We ran PBEsol on HSE06 geometries on the Au_{Si} defect in alpha-quartz SiO2 (charge +1, spin 1, about C1 symmetry, nucleus: O with 2 Si at 1.60 to 1.63 Å, 4.17 Å from the atom with the most spin) and found that its Fermi contact hyperfine coupling a_iso of ¹⁷O is -0.43 MHz, its uniaxial hyperfine constant b of the oxygen-17 nucleus (A∥ = a + 2b) is -4.71 MHz, its ¹⁷O nuclear quadrupole coupling e²Qq/h is -4.41 MHz and its N↑ − N↓ in the atom's Voronoi cell is 0.057 electrons. We ran HSE06 on the V_{O}-Sn_{Hf} complex in monoclinic HfO2 (space group P2_1/c, no. 14) (charge +1, spin 1/2, on the O site with 3 Hf at a mean 2.08 Å, about C1 symmetry, nucleus: O with 3 Hf at 2.06 to 2.09 Å, 3.54 Å from the atom with the most spin) (remark: this charge is never the stable one) and found that its Fermi contact hyperfine coupling a_iso of ¹⁷O is -7.37 MHz, its uniaxial hyperfine constant b of the oxygen-17 nucleus (A∥ = a + 2b) is -2.16 MHz, its N↑ − N↓ in the atom's Voronoi cell is 0.029 electrons, its s-projected spin magnetization within the atom's PAW sphere is 0.001 electrons and its p-projected spin magnetization within the atom's PAW sphere is 0.010 electrons. We ran PBEsol on HSE06 geometries on the Zr_{Al} defect in alpha-Al2O3 (charge 0, spin 1/2, about C1 symmetry, nucleus: O with 3 Al at 1.80 to 1.95 Å and 1 Zr at 2.07 Å, 2.07 Å from the atom with the most spin) and found that its Fermi contact hyperfine coupling a_iso of ¹⁷O is 0.99 MHz, its uniaxial hyperfine constant b of the oxygen-17 nucleus (A∥ = a + 2b) is -6.52 MHz, its ¹⁷O nuclear quadrupole coupling e²Qq/h is 2.19 MHz and its N↑ − N↓ in the atom's Voronoi cell is 0.071 electrons.